We ran revPBE+D3(BJ) on a neutral vacancy on the sulfur sublattice in Al3S4 (Fd-3m) (56 atoms per supercell) and found that its density of states within about 0.4 eV of the Fermi energy is 0.194 states/eV per atom.
We ran LDA (VWN) on Ni substituting for Co in Fe3Co (R-3m) (20% Ni) and found that its density of states within about 0.4 eV of the Fermi energy is 0.999 states/eV per atom, its electron spin polarization in an energy window around EF is -12.66 %, its M_tot per cell is 42.57 μB and its largest local spin magnetic moment μ_spin is 2.357 μB.
When silicon incorporated on the carbon sublattice in Ti2CN (P4/mmm) (1 of 8 replaced) is calculated with PBEsol, the density of states within about 0.4 eV of the Fermi energy is 0.331 states/eV per atom.
We ran LDA on beta-molybdenum(IV) telluride and found that its density of states within about 0.4 eV of the Fermi energy is 0.364 states/eV per atom.
When zirconium incorporated on the hafnium sublattice in hafnium silicon telluride (P4/nmm) (12.5% Zr doping) is calculated with optB88-vdW, the density of states within about 0.4 eV of the Fermi energy is 0.223 states/eV per atom.
We ran PW91 on a neutral vacancy on the hafnium sublattice in δ-hafnium(III) nitride (32 atoms per supercell) and found that its density of states within about 0.4 eV of the Fermi energy is 0.285 states/eV per atom.
When Cl substituting for Ga (next to 2 Ge) in Ga13Ge2 (R-3m) (1 in 26) is calculated with PBEsol (remark: doubtful), the density of states within about 0.4 eV of the Fermi energy is 0.259 states/eV per atom.
We ran PBE+D3(BJ) on TaMo3Se8 (P-6m2) and found that its density of states within about 0.4 eV of the Fermi energy is 0.203 states/eV per atom.
We ran LDA on ordered Mg0.75Cd0.25Cu2 (P-4m2) and found that its density of states within about 0.4 eV of the Fermi energy is 0.364 states/eV per atom.
When a neutral vacancy on the hafnium sublattice in hafnium diboride (P-3m1) (54 atoms per supercell) is calculated with r2SCAN, the density of states within about 0.4 eV of the Fermi energy is 0.114 states/eV per atom.
When WPtPd (Imm2) (-1.2% biaxial strain in the (001) plane, indexed on the ordered cell) is calculated with r2SCAN, the density of states within about 0.4 eV of the Fermi energy is 0.498 states/eV per atom.
When TaMoS3Se (P3m1) is calculated with vdW-DF, the density of states within about 0.4 eV of the Fermi energy is 0.352 states/eV per atom.
We ran PBEsol on gallium incorporated on the silicon sublattice in C54 titanium disilicide (25% Ga doping) and found that its density of states within about 0.4 eV of the Fermi energy is 0.518 states/eV per atom.
We ran rSCAN on zinc incorporated on the aluminum sublattice in vanadium aluminium carbide MAX phase (P6_3/mmc) (25% Zn doping) and found that its density of states within about 0.4 eV of the Fermi energy is 0.539 states/eV per atom.
We ran PBEsol on Ag3Pt (Pm-3m) and found that its density of states within about 0.4 eV of the Fermi energy is 0.306 states/eV per atom, its orientationally averaged unscreened plasma frequency is 7.103 eV, its mean ρ0 × λ over crystal directions is 9.445 10⁻¹⁶ Ω m² and its mixing energy relative to Pt and Ag in the Fm-3m structure is 15.89 meV/atom.
When LuPtSn (P-62m) is calculated with LDA (VWN), the density of states within about 0.4 eV of the Fermi energy is 0.354 states/eV per atom.
We ran PBE on GaSn (I-4m2) and found that its density of states within about 0.4 eV of the Fermi energy is 0.552 states/eV per atom.
We ran rev-vdW-DF2 on neutral interstitial sulfur in TaWS3Te (P3m1) (24 atoms per supercell) and found that its density of states within about 0.4 eV of the Fermi energy is 0.557 states/eV per atom.
We ran PBEsol on neutral bismuth on the antimony site in Ag2Li4BiSb (P4/nmm) (32 atoms per supercell) and found that its density of states within about 0.4 eV of the Fermi energy is 0.174 states/eV per atom.
We ran PBEsol on LiRhB2 (P-6m2) (remark: doubtful: the average over energy may be far from the value at the Fermi level itself, and can even change the other way) and found that its density of states within about 0.4 eV of the Fermi energy is 0.377 states/eV per atom.
We ran r2SCAN+D3(BJ)-ATM on neutral gallium on the gold site in ordered AuAl1.25Ga0.75 (P-43m) (24 atoms per supercell) and found that its density of states within about 0.4 eV of the Fermi energy is 0.273 states/eV per atom.
We ran PBE on ordered Sn0.5Ge0.25Si0.25 (R3m) and found that its density of states within about 0.4 eV of the Fermi energy is 0.199 states/eV per atom.
We ran LDA on tellurium incorporated on the sulfur sublattice in copper disulphide (Pa-3) (12.5% Te doping) and found that its density of states within about 0.4 eV of the Fermi energy is 0.490 states/eV per atom.
When ordered In0.5Ga0.5Se (P4/mmm) is calculated with rev-vdW-DF2, the density of states within about 0.4 eV of the Fermi energy is 0.379 states/eV per atom.